[PBEsol] BaPbFeBiO₆ [F-43m]: density = 8.477 g/cm³, mean distance to the nearest neighbour = 2.119 Å, lattice constant a = 8.206 Å, mean distance from the Pb site to its 12 nearest neighbours = 2.907 Å
[PBE+D3(BJ)] hexagonal Na3Sb [P63/mmc] (remark: without LO-TO splitting): highest zone-center phonon = 210 cm⁻¹
[r2SCAN] Ge₂ZrSnO₆ [P4/mmm] (remark: doubtful: it includes the strain energy of another functional's geometry): formation energy = -1.66 eV per atom
[optB86b-vdW] ThTc₂Si₂ [I4/mmm], (001) in-plane biaxial strain of -0.8%: calculated band gap = 0.00 eV
[SCAN] Mo₃Fe₃AlGe [Pm], biaxially strained by +2.4% in the (010) plane, cell otherwise fixed: density of states within about 0.2 eV of the Fermi level = 0.531 states/eV per atom, spin polarisation near the Fermi level = -9.84 %, largest spin moment on one atom = 2.661 μB
[r2SCAN] SbAlAs₂ [P3m1] (remark: doubtful): density of states within about 0.2 eV of the Fermi level = 0.135 states/eV per atom
[B3LYP] MgBi₂TiO₆ [R-3]: calculated band gap = 4.13 eV
[HSE06@PBE] Sr₂HfZrO₆ [P4/mcc], (001) in-plane biaxial strain of +1.5%: calculated smallest direct gap = 5.620 eV